C<sub>7</sub>H<sub>6</sub>ClNO<sub>2</sub> (#2), at 6 gigapascals by HSE06+D3 => computed E<sub>gap</sub> 4.28 eV
Nb<sub>7</sub>Ge (#139), uniaxially strained by +3% along [110] by r2SCAN+rVV10 => computed E<sub>gap</sub> 0.00 eV
XeF<sub>4</sub> (#87) by DD-r2SCANH => computed E<sub>gap</sub> 7.93 eV
Ca<sub>5</sub>Bi<sub>2</sub>O<sub>2</sub> (#123), +1.2% equibiaxial strain in (001) by HSE06 hybrid DFT => computed E<sub>gap</sub> 1.50 eV
Rh<sub>2</sub>NiPtAl<sub>4</sub> (#38), at 10 gigapascals by DFT (PBEsol) => computed E<sub>gap</sub> 0.00 eV
Pd3Se2 (Cmcm) by PBEsol+DMFT => computed E<sub>gap</sub> 0.00 eV
SrRuFeO<sub>6</sub> (#163) by HSE06 hybrid DFT => computed E<sub>gap</sub> 1.75 eV
geikielite (MgTiO<sub>3</sub>) (#148), uniaxial [0001] strain of -4.5%, laterally clamped by B3PW91 => computed E<sub>gap</sub> 5.57 eV; vs experiment: unstrained MgTiO3 (geikielite, R-3): band gap 3.7 eV
Pt3Tl7 (Im-3m), on the lattice of Pt3In7 by r2SCAN meta-GGA => computed E<sub>gap</sub> 0.00 eV
Sr<sub>2</sub>TiBiO<sub>6</sub> (#148) by HSE06 hybrid DFT => computed E<sub>gap</sub> 0.00 eV
Hf<sub>2</sub>Mn (#139) by HSE06 hybrid DFT => computed E<sub>gap</sub> 0.00 eV
Si<sub>2</sub>H<sub>7</sub>NS (#9), +1.5% equibiaxial strain in (001) by TASK => computed E<sub>gap</sub> 4.28 eV
CdSn2O3 (P4mm) by r2SCAN+D3(BJ) => computed E<sub>gap</sub> 0.00 eV
C<sub>10</sub>H<sub>2</sub>F<sub>4</sub>O<sub>2</sub>S (#2) by GW (G0W0@r2SCAN) => computed E<sub>gap</sub> 5.52 eV
beta-acetonitrile (C<sub>2</sub>H<sub>3</sub>N), uniaxially strained by +3% along [010] by rVV10 => computed E<sub>gap</sub> 6.09 eV
AuCuO (P21/m), -1% biaxial strain in the (100) plane by HSE06 hybrid DFT => computed E<sub>gap</sub> 1.47 eV
Hg<sub>2</sub>Mg<sub>3</sub>SSe<sub>4</sub> (#160) by HSEsol => computed E<sub>gap</sub> 0.93 eV
Zr<sub>3</sub>PtS<sub>6</sub>Se<sub>2</sub> (#156), -3% equibiaxial strain in (0001) by B3PW91 => computed E<sub>gap</sub> 1.18 eV
Ga4Al2N3AsP2 (R3), +2.4% biaxial strain in the (0001) plane by WC => computed E<sub>gap</sub> 0.00 eV
Sr<sub>6</sub>Pt<sub>2</sub>Au (#162), +2.4% biaxial (0001) strain at constant perpendicular cell length by DFT (PBEsol) => computed E<sub>gap</sub> 0.00 eV
SiS2-type BeBr<sub>2</sub> by rev-vdW-DF2 => computed E<sub>gap</sub> 5.13 eV
PtAgCu<sub>2</sub> (#10) by HSE06 hybrid DFT => computed E<sub>gap</sub> 0.00 eV
Sn<sub>5</sub>S<sub>2</sub>Se<sub>2</sub>Te (#160), at 0.5 gigapascals by DFT (PBEsol) => computed E<sub>gap</sub> 0.00 eV
MoCo<sub>4</sub>Al<sub>5</sub> (#123), +2.4% equibiaxial strain in (001) by DFT (PBEsol) => computed E<sub>gap</sub> 0.00 eV